Calculated properties

1. (001) orthorhombic Ni₈ZnSi₂ surface (space group Immm, orthorhombic), nonmagnetic calculation: r2SCAN surface energy σ 2.17 J/m2
2. (001) monoclinic Ca₇Sc₁₆SnSe₃₂ surface (space group C2/m, monoclinic): r2SCAN (remark: may be polar) surface energy σ 0.58 J/m2
3. (331) cubic Sc₂OsIr surface (space group Fm-3m, cubic): r2SCAN surface energy σ 2.44 J/m2
4. (100) B20 osmium monosilicide surface: r2SCAN surface energy σ 2.41 J/m2
5. (001) tetragonal LiCu₈Al₂₇As₁₈Se₁₈ surface (space group P-4m2, tetragonal): r2SCAN surface energy σ 0.52 J/m2
6. (01-13) trigonal NaCu₃Sb₂ surface (space group P-3m1, trigonal): r2SCAN surface energy σ 0.58 J/m2
7. (20-1) monoclinic Ba₂Cu₂S₃ surface (space group C2/m, monoclinic): r2SCAN surface energy σ 0.40 J/m2
8. Li2SnS3 (space group C2/c), (13-3) surface: r2SCAN+rVV10 surface energy σ 0.51 J/m2